amorphous SiO$_2$ surface with an OH density of 4.1 nm⁻², reaction [C2F3O2]* + Ru(EtCp)2 → EtCp* + [C2F3O2]Ru(EtCp) (Ru(EtCp)2 = bis(ethylcyclopentadienyl)ruthenium) at a full inhibitor layer of CF3COOH (bound by CF3COOH + OH* → C2O2F3* + H2O; 3.4 per nm²), less one molecule per cell,, surface cell area 1.45 nm²; rev-vdW-DF2//r2SCAN+rVV10 (remark: not checked against measurements; a higher saddle may lie on the way; from a constrained structure, not a true saddle; one patch of a glass that a learned potential made; the slab has a lower form); E$_{TS}$ relative to the separated reactants: 1.79 eV; energy barrier with respect to the adsorbed state: 2.51 eV
bare W(110), reaction Hf(NEtMe)4 → C12H31HfN4* + H* (by C-H scission; Hf(NEtMe)4 = tetrakis(ethylmethylamido)hafnium) at a full inhibitor layer of trimethoxy(propyl)silane (bound by Si(nPr)(OMe)3 → SiC5H13O2* + CH2O* + ½ H2; 2.0 per nm²), less one molecule per cell,, 1.48 nm² cell; optB88-vdW//r2SCAN+rVV10 (remark: not checked against measurements; an unconfirmed saddle; the reference layer relaxed to a lower form); E$_{TS}$ relative to the separated reactants: -0.86 eV; energy barrier with respect to the adsorbed state: 0.73 eV; change in transition-state energy due to the inhibitor (inhibited − uninhibited, most favorable site on each): 1.86 eV
phosphorus-doped oxide (PSG) with 1 P per 8 Si (Si$_{32}$P$_4$O$_{74}$ cell), reaction Si-O + HBr → Si-Br + H-O of one molecule with one Si-O bond, lowest value found among bonds of this type; r2SCAN+rVV10 (remark: barely checked against measurements; the glass is a bond-switching model; probably about 0.2 eV too low, to judge by coupled cluster on molecules); ΔE‡ (relative to the separated gas molecule and glass): 0.54 eV
bare (100) face of TiN, reaction Ru(chd)(CO)3 → Ru(chd)(CO)2* + CO* (Ru(chd)(CO)3 = tricarbonyl(1,3-cyclohexadiene)ruthenium) at a full inhibitor layer of acetylacetone (enol) (bound by Hacac → C5H7O2* + ½ H2; 3.4 per nm²), surface cell area 1.78 nm²; optB88-vdW//r2SCAN+rVV10 (remark: not checked against measurements; from a constrained structure, not a true saddle); E$_{TS}$ relative to the separated reactants: 2.69 eV; change in transition-state energy due to the inhibitor (inhibited − uninhibited, most favorable site on each): 3.43 eV
amorphous Si$_3$N$_4$ with 4.3×10¹⁴ cm⁻² NH$_2$ and 4.3×10¹⁴ cm⁻² NH, reaction [CHO2]* + Ru(EtCp)2 → EtCp* + [CHO2]Ru(EtCp) (Ru(EtCp)2 = bis(ethylcyclopentadienyl)ruthenium) at a full inhibitor layer of HCOOH (bound by HCOOH + NH2* → CHO2* + NH3; 4.3 per nm²), less one molecule per cell,, surface cell area 1.16 nm²; optB88-vdW//r2SCAN+rVV10 (remark: not checked against measurements; a higher saddle may lie on the way; from a constrained structure, not a true saddle; its edge-sharing tetrahedra may be unusually reactive; one patch of a glass that a learned potential made; the slab has a lower form); E$_{TS}$ relative to the separated reactants: 2.89 eV
AlN(0001) with every outermost Al atom capped, 75% by NH$_2$ and 25% by NH$_3$, reaction N-H* + MoOCl4 → N-MoCl4(OH)*, surface cell area 1.00 nm²; rev-vdW-DF2//r2SCAN+rVV10 (remark: r2SCAN+rVV10 missed its lab check on barriers; other bonds change too; the polar slab has an unscreened field); E$_{TS}$ relative to the separated reactants: 0.45 eV
clean ruthenium (0001) surface, reaction [C2H3O2]* + RuCpEt(CO)2 → [C2H3O2]Ru(C5H5)Et(CO)* + CO (RuCpEt(CO)2 = dicarbonyl(cyclopentadienyl)(ethyl)ruthenium) at a full inhibitor layer of acetic acid (bound by AcOH → C2H3O2* + ½ H2; 7.6 per nm²), surface cell area 1.57 nm²; r2SCAN+rVV10 (remark: not checked against measurements; a higher saddle may lie on the way; an unconfirmed saddle); E$_{TS}$ relative to the separated reactants: 2.66 eV; energy barrier with respect to the adsorbed state: 3.15 eV
clean molybdenum (110) surface, reaction [C5H14NSi]* + Mo(NtBu)2(NMe2)2 → NMe2* + [C5H14NSi]Mo(NtBu)2(NMe2)* (Mo(NtBu)2(NMe2)2 = bis(tert-butylimido)bis(dimethylamido)molybdenum) at a full inhibitor layer of (dimethylamino)trimethylsilane (bound by SiMe3(NMe2) → SiC5H14N* + ½ H2; 2.0 per nm²), surface cell area 1.54 nm²; r2SCAN+rVV10 (remark: not checked against measurements); E$_{TS}$ relative to the separated reactants: 0.15 eV; energy barrier with respect to the adsorbed state: 1.45 eV; E(adsorbed products) − E(separated reactants): -0.98 eV
OH/4H-SiC(0001) (one OH on every first-layer Si), reaction O-H* + MoCl5 → O-MoCl4* + HCl, surface cell area 0.98 nm²; HSE06-D3(BJ)//r2SCAN+rVV10 with a CCSD(T) cluster correction (remark: r2SCAN+rVV10 missed its lab check on barriers; a higher saddle may lie on the way; on the hexagonally stacked one of this polytype's two terraces); E$_{TS}$ relative to the separated reactants: 0.17 eV
borophosphosilicate glass (Si$_{28}$B$_6$P$_4$O$_{75}$, B:P:Si = 3:2:14), reaction P=O + H2O → P(OH)-OH of one molecule with one P=O bond, at one 1.45 Å bond picked as typical, with the attacked P bonded to O at 1.45, O at 1.57, O at 1.57 and O at 1.58 Å, and the double bond's O to P at 1.45 Å, the 2nd of 2 such; PBE0-D3(BJ) on r2SCAN+rVV10 geometries (remark: barely checked against measurements; the glass is a bond-switching model; probably about 0.2 eV too low, to judge by coupled cluster on molecules); ΔE‡ (relative to the separated gas molecule and glass): 1.00 eV; E$_{act}$ with respect to the molecule's most favorable state next to the bond: 1.72 eV
amorphous Al$_2$O$_3$ surface with an OH density of 7.2 nm⁻², reaction [C5H9O2]* + MoCl5 → Cl* + [C5H9O2]MoCl4* at a full inhibitor layer of pivalic acid (bound by tBuCOOH + OH* → C5H9O2* + H2O; 3.6 per nm²), surface cell area 1.11 nm²; r2SCAN+rVV10 (remark: not checked against measurements; from a constrained structure, not a true saddle; one patch of a glass that a learned potential made; the slab has a lower form); E$_{TS}$ relative to the separated reactants: 3.03 eV; energy barrier with respect to the adsorbed state: 3.45 eV
native copper oxide modeled as Cu$_2$O(100) with 5.6 bridging OH nm⁻², reaction Ru(tmm)(CO)3 → Ru(tmm)(CO)2* + CO (Ru(tmm)(CO)3 = tricarbonyl(trimethylenemethane)ruthenium) at a full inhibitor layer of acetylacetone (enol) (bound by Hacac + OH* → C5H7O2* + H2O; 2.8 per nm²), less one molecule per cell,, surface cell area 1.43 nm²; r2SCAN+rVV10 (remark: not checked against measurements; from a constrained structure, not a true saddle); E$_{TS}$ relative to the separated reactants: 0.83 eV; energy barrier with respect to the adsorbed state: 1.47 eV; change in transition-state energy due to the inhibitor (inhibited − uninhibited, most favorable site on each): 0.37 eV
bare Cu(111), reaction Ru(EtCp)2 → C14H17Ru* + H* (by C-H scission; Ru(EtCp)2 = bis(ethylcyclopentadienyl)ruthenium) at a full inhibitor layer of HCOOH (bound by HCOOH → CHO2* + ½ H2; 6.7 per nm²), less one molecule per cell,, 1.48 nm² cell; rev-vdW-DF2//r2SCAN+rVV10 (remark: not checked against measurements; an unconfirmed saddle); E$_{TS}$ relative to the separated reactants: 1.09 eV; energy barrier with respect to the adsorbed state: 1.93 eV; change in transition-state energy due to the inhibitor (inhibited − uninhibited, most favorable site on each): 0.75 eV
amorphous HfO$_2$ surface with an OH density of 6.7 nm⁻², reaction O-H* + Hf(OtBu)4 → O-Hf(OtBu)3* + tBuOH (Hf(OtBu)4 = tetrakis(tert-butoxo)hafnium) at a full inhibitor layer of aniline (bound by aniline + OH* → C6H6N* + H2O; 4.2 per nm²), less one molecule per cell,, surface cell area 1.19 nm²; rev-vdW-DF2//r2SCAN+rVV10 (remark: not checked against measurements; a surface atom is drawn up, over an unknown barrier; an unconfirmed saddle; one patch of a glass that a learned potential made); E$_{TS}$ relative to the separated reactants: 0.63 eV; change in transition-state energy due to the inhibitor (inhibited − uninhibited, most favorable site on each): 2.14 eV
amorphous Ta$_2$O$_5$ surface with an OH density of 4.7 nm⁻², reaction O-H* + Ru(EtCp)2 → O-Ru(EtCp)* + EtCpH (Ru(EtCp)2 = bis(ethylcyclopentadienyl)ruthenium) at a full inhibitor layer of acetylacetone (enol) (bound by Hacac + OH* → C5H7O2* + H2O; 3.1 per nm²), less one molecule per cell,, surface cell area 1.27 nm²; rev-vdW-DF2//r2SCAN+rVV10 (remark: not checked against measurements; a lower path may exist; one patch of a glass that a learned potential made; the slab has a lower form); E$_{TS}$ relative to the separated reactants: 1.46 eV; energy barrier with respect to the adsorbed state: 2.43 eV; change in transition-state energy due to the inhibitor (inhibited − uninhibited, most favorable site on each): 1.19 eV
hydrogenated amorphous SiCN with 39 atomic percent hydrogen (simulated as Si$_{36}$N$_{22}$C$_{28}$H$_{54}$), reaction Si-H + H2 → Si-H + H2 of one molecule with one Si-H bond, for cleavage of one typical Si–H bond of length 1.5 Å, Si center bound to 1 H, 1 N and 2 C, departing H bound to 1 Si; r2SCAN+rVV10 (remark: barely checked against measurements; the glass is a bond-switching model; other bonds change too; probably about 0.2 eV too low, to judge by coupled cluster on molecules); ΔE‡ (relative to the separated gas molecule and glass): 2.54 eV; E$_{act}$ with respect to the molecule's most favorable state next to the bond: 2.63 eV